{"formula": "cubic diamond (C)", "case": "N at a substitutional site, charge state +1", "xc": "r²SCAN", "N-C bond length (4 nearest C atoms) [angstrom]": 1.56, "radial force constant k_r between N and each of its 4 nearest C neighbours [eV/Å²]": 5.5}